Simulation summary

DFT-PBEsol gives Pt3 Ta1 (space group Pmmn, No. 59) a DOS within ~0.4 eV of E_F of 0.537 states/eV per atom, a G_Hill of 103.3 GPa, a VRH-averaged elastic modulus E of 277.3 GPa, a Hill-averaged Poisson ratio of 0.342, a longitudinal wave speed c_L in a polycrystal of 4.561 km s⁻¹ and a transverse elastic wave velocity in the polycrystal of 2.234 km s⁻¹.
r²SCAN+D3(BJ) gives Nb1 Se7 Te1 W3 (space group P3m1, No. 156) (-1.5% uniaxial strain parallel to [11̄00]) a DOS within ~0.4 eV of E_F of 0.261 states/eV per atom, a strain energy of 2.140 meV/atom and a uniaxial stress σ (positive in tension) of -2.010 GPa.
DFT-r2SCAN predicts that copper indium diselenide (space group C2/m, No. 12) (P2/m chemical order, 50% hetero-pairs) has a DOS within ~0.4 eV of E_F of 0.407 states/eV per atom.
mTASK predicts that Fe2 Pd7 Pt3 (space group C2/m, No. 12) (sheared by +5.4% between the [010] and [100] axes) has a DOS within ~0.4 eV of E_F of 0.722 states/eV per atom, a spin polarisation near the Fermi level of -27.84 % and a maximum site-projected spin moment of 3.716 Bohr magnetons.
DFT-r2SCAN gives Al2 Co3 Ga1 (space group P4/mmm, No. 123) a DOS within ~0.4 eV of E_F of 0.501 states/eV per atom.
DFT-r2SCAN predicts that Al1 Sr6 Zn1 (space group Fmmm, No. 69) has a DOS within ~0.4 eV of E_F of 0.918 states/eV per atom.
DFT-PBEsol gives C2 Ga2 V1 Zr3 (space group P3̄m1, No. 164) a DOS within ~0.4 eV of E_F of 0.474 states/eV per atom.
LAK gives Ga4 Hg1 In1 S8 (space group P4̄2m, No. 111) (constrained to the HgInGa₄Se₈ lattice) a DOS within ~0.4 eV of E_F of 0.233 states/eV per atom.
AM05 predicts that TiNb3Co7Cu (space group R3m) has a DOS within ~0.4 eV of E_F of 1.394 states/eV per atom.
r²SCAN+rVV10 gives Cr1 Pt12 Zn3 (space group P4/mmm, No. 123) ((001)-plane biaxial strain: -1.5%) a DOS within ~0.4 eV of E_F of 0.769 states/eV per atom, a spin polarisation near the Fermi level of 13.55 %, a maximum site-projected spin moment of 2.926 Bohr magnetons, a strain energy of 6.486 meV/atom and a ⟨σ_∥⟩ (tension positive) of -4.910 GPa.
r²SCAN+rVV10 gives S6 Se4 Ti4 V1 (space group P3m1, No. 156) a DOS within ~0.4 eV of E_F of 0.336 states/eV per atom, a spin polarisation near the Fermi level of 33.89 % and a maximum site-projected spin moment of 1.357 Bohr magnetons.
DFT-r2SCAN predicts that ordered BaSn₀.₇₅Ge₂.₂₅ (space group Cm, No. 8) (+0.8% uniaxial strain parallel to [001]) has a DOS within ~0.4 eV of E_F of 0.385 states/eV per atom, a strain energy of 0.358 meV/atom and a uniaxial stress σ (positive in tension) of 0.500 GPa.
DFT-HSE06 gives Mn1 Sb1 Se5 (space group P2₁/m, No. 11) a DOS within ~0.4 eV of E_F of 0.299 states/eV per atom, a spin polarisation near the Fermi level of 20.06 % and a maximum site-projected spin moment of 3.922 Bohr magnetons.
TASK predicts that Ba2YAuO6 (space group P4/mmm) (P4/mmm order with 67% unlike pairs) (remark: doubtful) has a DOS within ~0.4 eV of E_F of 0.662 states/eV per atom.
HSE06+D3(BJ) predicts that NbW3S4Se4 (space group P-6m2) (-3% biaxial strain in the (0001) plane, other dimensions held) has a DOS within ~0.4 eV of E_F of 0.198 states/eV per atom.
DFT-r2SCAN gives CrWB4 (space group P6/mmm) a DOS within ~0.4 eV of E_F of 0.342 states/eV per atom, a spin polarisation near the Fermi level of 9.85 % and a maximum site-projected spin moment of 2.286 Bohr magnetons.
LAK predicts that Ta4MoRuC2N4 (space group Cm) (+0.5% biaxial strain in the (001) plane) has a DOS within ~0.4 eV of E_F of 0.399 states/eV per atom.
PBEsol+SOC predicts that Mg1 Ni12 Si3 (space group P4/mmm, No. 123) has a DOS within ~0.4 eV of E_F of 0.872 states/eV per atom, a maximum site-projected spin moment of 0.196 Bohr magnetons and a largest magnitude of the atomic orbital moment μ_L of 0.011 Bohr magnetons.
r²SCAN-L gives BeZrIrAl (space group P42/mmc) a DOS within ~0.4 eV of E_F of 0.423 states/eV per atom.
DFT-r2SCAN gives Al8 Ta2 W1 (space group C2/m, No. 12) (-2% uniaxial strain parallel to [001]) a DOS within ~0.4 eV of E_F of 0.347 states/eV per atom, a strain energy of 3.561 meV/atom and a uniaxial stress σ (positive in tension) of -3.804 GPa.
AM05 gives K1 La2 Mn1 O5 (space group Immm, No. 71) (120° spiral spin structure) a DOS within ~0.4 eV of E_F of 0.243 states/eV per atom, a maximum site-projected spin moment of 3.491 Bohr magnetons and an energy relative to the solution from a ferromagnetic initial guess of 93.07 meV per Mn atom.
DFT-HSE06 predicts that Co6 Ge6 Ti1 (space group P6/mmm, No. 191) (-0.75% uniaxial strain parallel to [0001]) has a DOS within ~0.4 eV of E_F of 0.252 states/eV per atom.
DFT-r2SCAN gives B3 C1 Ni8 (space group P422, No. 89) ((110)-plane biaxial strain: +1.2%) a DOS within ~0.4 eV of E_F of 0.596 states/eV per atom, a strain energy of 3.291 meV/atom and a ⟨σ_∥⟩ (tension positive) of 5.113 GPa.
DFT-r2SCAN gives Y2Ni8SiGe (space group Immm) (-1% biaxial strain in the (001) plane) a DOS within ~0.4 eV of E_F of 0.620 states/eV per atom, a strain energy of 2.629 meV/atom and a ⟨σ_∥⟩ (tension positive) of -3.145 GPa.